Simulation summary

When neodymium triperchlorate (112̄0) (P6₃/m) (top layer O, then 2 O, a half layer of Cl₂O₂, 2 O, Cl, 2 O and Cl, from the bulk band edges) is calculated with HSE06 (remark: 4f levels left out), the ionization potential (IP) is 10.23 eV.

When Er₂SrS₄ (100) (Pnma) (top layer Sr, then S, from the bulk band edges) is calculated with HSE06 (remark: 4f levels left out), the ionization potential (IP) is 5.20 eV.

When YLa₃O₆ (111) (Ia3̄) (top layer 3 O, then 3 O and 3 O, from the bulk band edges) is calculated with r2SCAN, the ionization potential (IP) is 5.26 eV.

When Cr₃MgO₉ (112̄) (Cc) (top layer O, then O, a half layer of O and CrO, from the bulk band edges) is calculated with r2SCAN+U, the ionization potential (IP) is 7.34 eV.

We ran r2SCAN+rVV10 on Al₂Cu₂Te₃S (110) (C2) (top layer S, then Al, from the bulk band edges) and found that its ionization potential (IP) is 5.14 eV.

When W₂Ba₃O₉ (101̄1) (R3̄c) (top layer O (out of BaO₂), then BaO (out of BaO₂) and O, from the bulk band edges) is calculated with r2SCAN, the ionization potential (IP) is 6.49 eV.

We ran HSE06 on Sn₂PtRuNb₂ (001) (I4̄2d) (top layer Nb₂Sn₂, then RuPt, from the bulk band edges) and found that its ionization potential (IP) is 4.88 eV.

When Be₃ZnO₄ (110) (I4̄2m) (top layer O, then 2 Be, from the bulk band edges) is calculated with HSE06, the ionization potential (IP) is 8.30 eV.

We ran r2SCAN+rVV10 on BeCdTe₂ (010) (Pmc2₁) (top layer Te, then Be, from the bulk band edges) and found that its ionization potential (IP) is 5.39 eV.

We ran r2SCAN+U on trirutile WV₂O₆ (001) (top layer VO₂, then WO₂, from the bulk band edges) and found that its ionization potential (IP) is 4.14 eV.

When defect chalcopyrite zinc selenogallate (100) (top layer a half layer of Se, then ZnGa₂, from the bulk band edges) is calculated with HSE06, the ionization potential (IP) is 7.00 eV.

When anti-Ruddlesden-Popper Ca₄P₂O (101) (top layer a half layer of CaO, then Ca, from the bulk band edges) is calculated with r2SCAN, the ionization potential (IP) is 2.78 eV.